- HfCs6S4 in P63mc, hexagonal: r2SCAN+rVV10, from the optical spectrum plasma energy of the free electrons 0.98 eV
- Pd5Te in C2/m: r2SCAN, from the optical spectrum plasma energy of the free electrons 3.57 eV
- La3LiSe4 in Pm-3m, cubic: r2SCAN+rVV10, from the optical spectrum plasma energy of the free electrons 4.06 eV
- SnRe5Ti6 in Immm, orthorhombic: r2SCAN, from the optical spectrum plasma energy of the free electrons 3.15 eV
- Mn3FeGe2 in Ibam: r2SCAN, from the optical spectrum plasma energy of the free electrons 2.90 eV
- GaLa5Te4 in I4/m, tetragonal: r2SCAN+rVV10, from the optical spectrum plasma energy of the free electrons 2.97 eV
- CrTiAs in P-62m, hexagonal: r2SCAN, from the optical spectrum plasma energy of the free electrons 2.00 eV
- ReSc3O in R-3c, rhombohedral: r2SCAN, from the optical spectrum plasma energy of the free electrons 3.05 eV
- Sc5SbTe4 in R-3m, rhombohedral: r2SCAN, from the optical spectrum plasma energy of the free electrons 2.99 eV
- Ni4TaP2 in P42/mnm, tetragonal: r2SCAN+rVV10, from the optical spectrum plasma energy of the free electrons 2.82 eV
- Sn4SbTe3 in R-3m, rhombohedral: r2SCAN, from the optical spectrum plasma energy of the free electrons 4.03 eV
- Ru3Ta in P-6m2, hexagonal: r2SCAN, from the optical spectrum plasma energy of the free electrons 6.19 eV